DFT results

r2SCAN run on BaCa2(CO3)2F2 (Cmcm, orthorhombic) finished: nearest neighbours (C–O) = 1.28 Å, nearest neighbours (Ca–F) = 2.29 Å, nearest neighbours (Ba–F) = 2.76 Å